* β-Si3N4(0001) with 6.0 NH2 and 6.0 NH per nm², etch step (*N)2(*NH)SiCl + HCl(g) + H2O(g) → (*N)(*NH)SiCl2 + *NH + H2O(g) (HCl breaking the Si-N back bond (to *N), with H2O as the proton's relay), 1.50 nm² cell: rev-vdW-DF2//r2SCAN+rVV10 (remark: not checked against measurements; a proton is already shared or passed in the adsorbed state) co-adsorption energy of both molecules before reaction (negative if bound) -1.69 eV
* the gas-phase reaction RuO4 + SiCl(OSiH3)3 → RuO3(OSi(OSiH3)3)Cl, second reactant: a molecular model of a chloride; surface modeled: silica: transition-state theory with Eckart tunneling on PW6B95-D3(BJ)//ωB97X-D3(BJ) (remark: not checked against measurements) log10 of the rate constant in cm³ molecule⁻¹ s⁻¹ (100 °C, high-pressure limit) -32.8, log10 of the rate constant in cm³ molecule⁻¹ s⁻¹ (200 °C, high-pressure limit) -29.1, log10 of the rate constant in cm³ molecule⁻¹ s⁻¹ (300 °C, high-pressure limit) -26.7, log10 of the rate constant in cm³ molecule⁻¹ s⁻¹ (400 °C, high-pressure limit) -24.9